Calculated properties

monoclinic HgZn2O3 (#7); r2SCAN+rVV10; density 8.13 g/cm³; energy above competing phases 20 meV/atom; cohesive energy 3.35 eV/atom
trigonal AlMo2N5 (#147), no spin; r2SCAN meta-GGA; density 4.27 g/cm³; cohesive energy 5.50 eV/atom; states at Fermi level 0.159 per eV per atom
orthorhombic Zn2O(CN2) (#31); r2SCAN+rVV10; density 4.37 g/cm³; energy above competing phases 34 meV/atom; cohesive energy 4.55 eV/atom
orthorhombic ScZrMn3Co (#36); r2SCAN meta-GGA; density 6.42 g/cm³; energy above competing phases 37 meV/atom; cohesive energy 4.20 eV/atom; states at Fermi level 0.83 per eV per atom
orthorhombic LaAu3Zn5 (#62); r2SCAN meta-GGA; density 10.66 g/cm³; energy above competing phases 3 meV/atom; states at Fermi level 0.42 per eV per atom
tetragonal TaCo3 (#139); r2SCAN meta-GGA; density 12.25 g/cm³; energy above competing phases 55 meV/atom; cohesive energy 5.58 eV/atom; states at Fermi level 0.45 per eV per atom [measured: TaCo3 (α, Cu3Au type, Pm-3m): density 12.25 g/cm³ (X-ray density, metastable phase, X-ray diffraction)]
triclinic ScNbO3 (#2); r2SCAN meta-GGA; density 5.19 g/cm³; energy above competing phases 72 meV/atom; cohesive energy 6.97 eV/atom
trigonal Ti9PbSi2C6 (#164); r2SCAN meta-GGA; density 5.62 g/cm³; energy above competing phases 21 meV/atom; cohesive energy 6.43 eV/atom; states at Fermi level 0.38 per eV per atom
monoclinic AgCu3S8 (#12); r2SCAN+rVV10; density 4.52 g/cm³; cohesive energy 3.52 eV/atom; states at Fermi level 0.416 per eV per atom
monoclinic Ba2Y2S5 (#10); r2SCAN meta-GGA; density 4.03 g/cm³
triclinic SiB20P20 (#1); r2SCAN meta-GGA; density 2.95 g/cm³; energy above competing phases 22 meV/atom; cohesive energy 5.24 eV/atom
monoclinic Li3MnAl3O7 (#8); r2SCAN+U; density 3.77 g/cm³; energy above competing phases 54 meV/atom
monoclinic Be3AlV2O8 (#11); r2SCAN+U; density 3.95 g/cm³
monoclinic RuV2O5 (#7); r2SCAN+U; density 5.66 g/cm³; energy above competing phases 58 meV/atom
orthorhombic La2MnN3 (#71); r2SCAN meta-GGA; density 6.80 g/cm³; cohesive energy 5.52 eV/atom
rhombohedral W4Sb2Se8S3 (#146); optB86b-vdW; density 6.79 g/cm³; energy above competing phases 130 meV/atom